First-principles data

We ran DFT-PBEsol on HfTiCr6C4N4 in P-1 (remark: doubtful: it relaxed to a cell whose proportions differ from the given one's by over 8%) and found that its average volume per atom is 8.8 Å^3/atom.
When CaLa4Y in #123 is calculated with DFT-r2SCAN, the average volume per atom is 37.5 Å^3/atom.